Calculated properties

HSE12s+SOC predicts that the (010) surface plane of La3ScO6 (space group Amm2) (9.3 Å thick) has an IP of 5.5 eV.
hybrid DFT (HSE06) gives the (100) surface plane of HfS (space group I4_1md) (11.8 Å thick) an IP of 4.3 eV.
TASK gives a 2D form of TaS2H (space group R3m) (2 monolayers) an IP of 6.7 eV.
HSE06+D3 gives a 2D form of Sr2SnI6 (space group C2/m) (2 monolayers) an IP of 6.6 eV.
DFT-LDA predicts that a sheet of Mo2SeTe3 (space group Cm) (2 layers) (remark: doubtful) has an IP of 5.4 eV.
AM05 predicts that the (11-20) surface plane of CsO3Cl (space group R3m) (12.7 Å thick) has an IP of 6.2 eV.
hybrid DFT (HSE06) gives a neutral Se-on-S antisite (site 2 of 5) in a sheet of Hf2SnS5Se (27-atom cell) (remark: doubtful) an IP of 6.9 eV.
hybrid DFT (HSE06) predicts that the (001) surface plane of BaMgS2 (space group Pnma) (6.9 Å thick) has an IP of 6.4 eV.
DFT (r2SCAN) predicts that the (11-20) surface of Tl2CrF6 (space group P-3m1) (8.7 Å film) has an IP of 7.0 eV.
HSE12s predicts that the (100) surface plane of ordered Ga0.5Al0.5P (space group C2/m) (19.3 Å thick) has an IP of 5.1 eV.
DFT (PBEsol) predicts that the (100) surface plane of InAlTe3 (space group P2_1/c) (12.4 Å thick) has an IP of 5.4 eV.
hybrid DFT (HSE06) predicts that the (010) surface of Y4N2S2Se (space group C2/m) (7.6 Å film) has an IP of 5.0 eV.